Simulation summary

[r2SCAN+rVV10] (10-10)-oriented BaZnSiO₄ surface (P6₃): ionization potential = 6.1 eV
[r2SCAN+rVV10] Cd3Se2S (Cc), (010) surface: ionization potential = 6.0 eV
[r2SCAN meta-GGA] (10-10)-oriented Sm₃WO₆Cl₃ surface (P6₃/m) (remark: 4f levels left out): ionization potential = 7.0 eV
[r2SCAN+rVV10] BeCdSn2As4 (I-42m), (102) surface: ionization potential = 5.2 eV
[r2SCAN meta-GGA] TaNbO2N2 (P21), (100) surface: ionization potential = 7.0 eV
[r2SCAN+rVV10] (011)-oriented alpha-CdCrO₄ surface, nonmagnetic calculation: ionization potential = 7.8 eV
[r2SCAN meta-GGA] (010)-oriented CaBe₂Se₃ surface (Cc): ionization potential = 4.4 eV
[r2SCAN+rVV10] (0001)-oriented Bi₂Te₂Se surface (R-3m): ionization potential = 5.4 eV